monoclinic ordered Hf0.8Zr0.2Se1.6Te0.4 in Cm, monoclinic / r2SCAN+D3(BJ) / average volume per atom 26.5 Å3/atom
wurtzite AlN in P63mc, Ir substituting for Al, 1 in 24 / r2SCAN / net spin magnetisation per cell 2 μB
trigonal KGeVCl6 in P312, trigonal, neutral interstitial potassium, 27-atom supercell / PBEsol / net spin magnetisation per cell 7 μB / highest spin moment of any atom 2.053 μB
tetragonal Ti8AlC4 in I4/m, tetragonal, neutral carbon-site vacancy, 26-atom supercell / PBEsol / near-Fermi-level density of states (DOS, window half-width ≈ 0.4 eV) 0.716 states/eV per atom